{"formula": "Al", "sg": "Fm-3m", "case": "interstitial H, another low site, H next to 6 Al, 1.99 Å from the nearest ideal Al site", "xc": "r2SCAN", "vibrational energy ħω of H in the fixed host (lowest of three modes) [meV]": 69, "vibrational energy ħω of H in the fixed host (middle of three modes) [meV]": 69, "vibrational energy ħω of H in the fixed host (highest of three modes) [meV]": 69}